Simulation summary

## K₂SiSe₄ (C2/m)
r²SCAN+rVV10 results
net magnetic moment: 0.00 μB/atom

## ZrOsP (P6̄2m)
r²SCAN+rVV10 results
net magnetic moment: 0.00 μB/atom

## Ti₅NbIr₆ (Immm)
r²SCAN results
net magnetic moment: 0.00 μB/atom

## α-Sr₂VO₄ (I4/mmm)
r²SCANh results
net magnetic moment: 0.00 μB/atom